Computed values

r²SCAN+rVV10 run on polar orthorhombic (space group No. 29) ZrO2 with Ca on 3.12% of cation sites, compensating V_O on 1.56% and uncompensated V_O on 1.56% of O sites, stress-free, one quasi-random Zr31CaO62 cell finished: volume per cation site = 33.98 Å³, mean polar displacement of the anions from their fluorite sites = 0.277 Å
r²SCAN+rVV10 run on B/Gd co-substituted wurtzite AlN with cation-site fractions of 4.17% B and 4.17% Gd, stress-free, one quasi-random Al44B2Gd2N48 cell finished: volume per cation site = 20.90 Å³, c/a ratio = 1.601, mean internal parameter u = 0.3815
r²SCAN+rVV10 run on Sr-substituted polar orthorhombic ZrO2 with Sr on 3.12% of cation sites and 1.56% of the O sites vacant to compensate it, clamped to the polar phase's (111) plane at +3% biaxial strain, in its own lowest orientation, one quasi-random Zr31SrO63 cell finished: volume per cation site = 35.22 Å³, mean in-plane stress (positive if tensile) = 7.5 GPa
r²SCAN+rVV10 run on Gd-doped antipolar orthorhombic Pbca ZrO2 with 18.8% Gd on the cation sites and 4.69% charge-compensating O vacancies on the O sites, stress-free, one quasi-random Zr26Gd6O61 cell (remark: the antipolar phase is strongly distorted; a more distorted form of the stress-free antipolar phase is lower) finished: volume per cation site = 34.81 Å³
r²SCAN+rVV10 run on wurtzite-type Al0.83Sc0.17N with gadolinium substituted on 8.33% of the cation sites, stress-free, one quasi-random Al36Sc8Gd4N48 cell, lowest unconstrained path found for polarization reversal in 48 formula units (remark: 4f levels left out) finished: volume per cation site (at the transition state) = 23.37 Å³, c/a ratio (at the transition state) = 1.553, calculated band gap (at the transition state) = 3.14 eV
r²SCAN+rVV10 run on lanthanum-doped tetragonal HfO2 (space group P42/nmc) with La on 18.8% of its cation sites and compensating vacancies on 4.69% of its O sites, stress-free, one quasi-random Hf26La6O61 cell (remark: the tetragonal cell is distorted, and is tetragonal only on average) finished: volume per cation site = 34.94 Å³
r²SCAN+rVV10 run on AlN with dual cation substitution by Mg (16.7%) and Si (16.7%) in the layered-hexagonal (h-BN-type) phase, layers held planar, stress-free, one quasi-random Al32Mg8Si8N48 cell finished: volume per cation site = 19.56 Å³, c/a ratio = 1.255
r²SCAN+rVV10 run on layered hexagonal (held flat) AlN with Li on 16.7% of the cation sites and V on 16.7% of the cation sites, stress-free, one quasi-random Al32Li8V8N48 cell (remark: an electronic state is unsure) finished: volume per cation site = 19.67 Å³, c/a ratio = 1.250, net spin moment of the cell (from a start with parallel spins) = 2 μB
r²SCAN+rVV10 run on polar orthorhombic (Pca21) Hf0.5Zr0.5O2 with Y on 6.25% of the cation sites and F on 3.12% of the anion sites, stress-free, one quasi-random Hf15Zr15Y2O62F2 cell, uniform polarization reversal with oxygen crossing the cation planes, through Pbcm finished: volume per cation site (at the transition state) = 33.13 Å³, calculated band gap (at the transition state) = 4.71 eV
r²SCAN+rVV10 run on AlN (wurtzite, P6_3mc), (0001) film at +2% biaxial strain, uniform polarization reversal through the layered hexagonal structure finished: volume per cation site (at the transition state) = 18.62 Å³, c/a ratio (at the transition state) = 1.356, calculated band gap (at the transition state) = 4.21 eV
r²SCAN+rVV10 run on ZB GaN containing hafnium dopants on 6.25% of cation sites and compensating cation vacancies at a site fraction of 2.08%, stress-free, one quasi-random Ga44Hf3N48 cell finished: volume per cation site = 23.07 Å³
r²SCAN+rVV10 run on Pca2₁ Hf0.5Zr0.5O2 with 3.12% Ti on the cation sites, stress-free, one quasi-random Zr16Hf15TiO64 cell finished: volume per cation site = 33.36 Å³, mean polar displacement of the anions from their fluorite sites = 0.286 Å